Calculated properties

Task: estimate the r2SCAN+rVV10 result for vanadium incorporated on the molybdenum sublattice in 2H-molybdenum diselenide (P6_3/mmc).
Answer: QTAIM charge of the V atom with the defect in the 0 charge state 1.33 e and QTAIM charge of the V atom with the defect in the -1 charge state 1.31 e